{"compound": "Sn2IrY", "space_group": "Cmcm, #63", "method": "DFT (r2SCAN)", "density of states at the Fermi level with spin-orbit coupling [per eV per atom]": 0.43}
{"compound": "Fe3Yb2Si5", "space_group": "P4/mnc, #128", "method": "DFT (r2SCAN)", "density of states at the Fermi level with spin-orbit coupling [per eV per atom]": 1.07}
{"compound": "In3Pt2RhMg3", "space_group": "P-62m, #189", "method": "DFT (r2SCAN)", "density of states at the Fermi level with spin-orbit coupling [per eV per atom]": 0.38}
{"compound": "AuLa4AsS2", "space_group": "P2/m, #10", "method": "r2SCAN+rVV10", "density of states at the Fermi level with spin-orbit coupling [per eV per atom]": 0.69}
{"compound": "GaPt3BaSi", "space_group": "Cmcm, #63", "method": "DFT (r2SCAN)", "density of states at the Fermi level with spin-orbit coupling [per eV per atom]": 0.31}
{"compound": "Pb2OsO5", "space_group": "Immm", "method": "DFT (r2SCAN)", "density of states at the Fermi level with spin-orbit coupling [per eV per atom]": 0.38}
{"compound": "Tl3Ra", "space_group": "P63/mmc, #194", "method": "DFT (r2SCAN)", "density of states at the Fermi level with spin-orbit coupling [per eV per atom]": 0.61}
{"compound": "AlZnPtSr", "space_group": "R3m, #160", "method": "DFT (r2SCAN)", "density of states at the Fermi level with spin-orbit coupling [per eV per atom]": 0.37}